{"formula": "VPd₂Au", "sg": "P4/mmm, #123", "case": "-1.5% [100] uniaxial strain", "xc": "DFT (r2SCAN)", "lattice constant c [Å]": 7.964, "density [g/cm³]": 12.77, "mean distance to the nearest neighbour [Å]": 2.664, "shortest distance from Au to its first shell of neighbours [Å]": 2.721, "longest distance from Au to its first shell of neighbours [Å]": 2.921, "mean transverse strain [%]": 0.472}
{"formula": "CrCo₂Al", "sg": "I4/mmm, #139", "xc": "DFT-PBEsol", "net moment [μB/atom]": 0.75, "measured": "CrCo2Al (Fm-3m): saturation moment per atom = 0.388 μB (ground state)"}
{"formula": "NbPd₂", "sg": "Immm, #71", "case": "P = 6 GPa", "xc": "DFT (r2SCAN)", "lowest optical phonon at the zone centre (negative if imaginary) [cm⁻¹]": 140.6}
{"formula": "Tl2Se", "sg": "P-3m1", "xc": "r2SCAN-L", "remark": "doubtful: the gap is so narrow that the bands may be crossed or inverted", "calculated smallest direct gap [eV]": 0.442}
{"formula": "Zr₃FeRh₂", "sg": "P4/mmm, #123", "xc": "DFT-PBEsol", "lattice constant a [Å]": 3.211, "lattice constant c [Å]": 9.687, "density [g/cm³]": 8.900, "mean distance to the nearest neighbour [Å]": 2.765}
{"formula": "GaAl₂B₂As₅", "sg": "Imm2, #44", "xc": "BEEF-vdW", "remark": "doubtful: it includes the strain energy of another functional's geometry", "energy of formation [eV/atom]": -0.08}
{"formula": "Sc₂Si", "sg": "P4/nmm, #129", "xc": "WC", "calculated band gap [eV]": 0.00}
{"formula": "CsLaS₂O₈", "sg": "P3̄m1, #164", "xc": "r2SCAN+D3(BJ)-ATM", "lowest optical phonon at the zone centre (negative if imaginary) [cm⁻¹]": -54.55, "mean electronic relative permittivity": 2.357, "long-wavelength refractive index (mean over directions)": 1.535, "birefringence (extraordinary less ordinary index)": -0.018}
{"formula": "MgGa2Te2Se2", "sg": "C2", "xc": "SevenNet-0 (machine-learned potential)", "bulk modulus [GPa]": 27}
{"formula": "Mg₂ScSn", "sg": "P4/mmm, #123", "xc": "rVV10", "volume [Å³/atom]": 22.0}
{"formula": "Zn₂N", "sg": "Pnnm, #58", "case": "same cell size and shape as Co₂N", "xc": "HSEsol", "density of states within about 0.2 eV of the Fermi level [states/eV per atom]": 0.256}
{"formula": "Ni₃Ga₂Al", "sg": "P3̄m1, #164", "xc": "hybrid DFT (HSE06)", "density of states within about 0.2 eV of the Fermi level [states/eV per atom]": 0.316}